Computed values

Task: estimate the r2SCAN+rVV10 result for K2AuSb in Cmcm.
Answer: formation enthalpy -0.58 eV/atom

Task: estimate the r2SCAN0 result for K3AcBr6 in P-6m2, #187.
Answer: formation enthalpy -2.19 eV/atom

Q: What does DFT-r2SCAN give for NiF4 (nickel(IV) fluoride) in C2/m, #12?
A: The formation enthalpy is -1.52 eV/atom.

Q: What does r2SCAN+D3 give for EuCl2·2H2O in C2/m, #12?
A: The formation enthalpy is -1.62 eV/atom.

Q: What does r2SCAN+U give for LiMn2FeO4 in I-4, #82?
A: The formation enthalpy is -1.95 eV/atom.

Q: What does HSEsol give for K2NaGaAs2 in Ibam, #72?
A: The formation enthalpy is -0.58 eV/atom.

Task: estimate the DFT-PBE result for CsSbCl6 (caesium hexachloroantimonate) in C2/c, #15.
Answer: formation enthalpy -1.13 eV/atom

Task: estimate the DFT-PBE result for DyPdAl in P-62m, #189.
Answer: formation enthalpy -0.87 eV/atom

Q: What does r2SCAN+U+rVV10 give for MnFe3O5 in Cmcm, #63?
A: The formation enthalpy is -1.70 eV/atom.

Task: estimate the DFT-r2SCAN result for Y6Pt13Al4 in Im-3m.
Answer: formation enthalpy -1.28 eV/atom

Q: What does DFT-PBE give for KLiO in C2/c, #15?
A: The formation enthalpy is -1.40 eV/atom.

Task: estimate the DFT-PBE result for Ti5W4Os3Cu6 in P4mm, #99.
Answer: formation enthalpy -0.26 eV/atom